a-InGaZnO4 cooled at a rate of 3 × 10¹² K/s, O atom (bonded to 2 In and 1 Ga; 3.12 Å from the defect) at an O vacancy holding one H (charge -1; as H on metal; the missing O was bonded to 1 Ga and 2 Zn; nearest metals Ga at 1.8 Å, Zn at 2.0 Å, Zn at 2.7 Å, Ga at 3.0 Å and Ga at 3.3 Å) | LAK on r2SCAN geometries (remark: such values missed their lab check; a learned potential made the glass; metals trap two of the electrons, and in HSE06 such forms are almost never as stable as charge +1; includes a lasting rearrangement of the glass) | quadrupole coupling C_Q of ¹⁷O: 4.05 MHz